Calculated properties

1. monoclinic Li4ZnGe2TeSe6 (Cc): r2SCAN+rVV10 density 4.15 g/cm³, energy above competing phases 11 meV/atom, cohesive energy 3.35 eV/atom
2. orthorhombic K2B4N5H (Pnma): r2SCAN density 1.93 g/cm³, energy above competing phases 14 meV/atom, cohesive energy 5.40 eV/atom
3. trigonal ordered ZrTe0.5S1.5 (P-3m1): r2SCAN+rVV10 density 4.42 g/cm³, energy above competing phases 20 meV/atom, cohesive energy 5.54 eV/atom
4. monoclinic CsY4TaO9 (P21/m): r2SCAN+rVV10 density 6.16 g/cm³, cohesive energy 7.02 eV/atom
5. Dy5Y3Pt2Al2 (F-43m): r2SCAN density 8.12 g/cm³, states at Fermi level 0.87 per eV per atom
6. monoclinic Rb2GdScO4 (P2/c): r2SCAN density 5.62 g/cm³, energy above competing phases 22 meV/atom, cohesive energy 5.49 eV/atom
7. orthorhombic LiMnPO4 (lithium manganese phosphate) (Cmcm): r2SCAN density 3.58 g/cm³, energy above competing phases 16 meV/atom, cohesive energy 5.21 eV/atom [measured: LiMnPO4 (lithiophilite, Pnma): density = 3.34 g/cm³ (printed as specific gravity)]
8. triclinic Hf12O23 (P1): r2SCAN density 10.46 g/cm³, energy above competing phases 47 meV/atom, cohesive energy 7.75 eV/atom
9. orthorhombic TaMoGaB3 (Cmcm): r2SCAN density 10.13 g/cm³, energy above competing phases 38 meV/atom, cohesive energy 6.35 eV/atom, states at Fermi level 0.25 per eV per atom
10. hexagonal V3Mo2Re4N8 (P-6m2): r2SCAN density 11.88 g/cm³, energy above competing phases 36 meV/atom, cohesive energy 6.15 eV/atom, states at Fermi level 0.23 per eV per atom
11. rhombohedral CsTaF6 (cesium hexafluorotantalate) (R-3): r2SCAN density 4.90 g/cm³, energy above competing phases -64 meV/atom, cohesive energy 5.28 eV/atom
12. monoclinic KBa14LaSc16O40 (Pm): r2SCAN density 5.14 g/cm³, cohesive energy 6.35 eV/atom
13. hexagonal Cr3GeC6Te2 (P-6m2): r2SCAN density 4.55 g/cm³, cohesive energy 5.47 eV/atom, states at Fermi level 0.185 per eV per atom
14. orthorhombic Zn3N2 (zinc nitride) (Pnma): r2SCAN density 6.82 g/cm³, energy above competing phases 238 meV/atom, cohesive energy 2.59 eV/atom, states at Fermi level 0.03 per eV per atom [measured: Zn3N2 (cubic, Ia-3): density = 6.22 g/cm³ (298 K)]
15. La3RhC4 (C2/m): r2SCAN+rVV10 density 6.69 g/cm³, energy above competing phases 22 meV/atom, cohesive energy 6.59 eV/atom, states at Fermi level 0.22 per eV per atom
16. orthorhombic KCuZnTiSe3S (Ama2): r2SCAN density 3.88 g/cm³, energy above competing phases 40 meV/atom, cohesive energy 3.76 eV/atom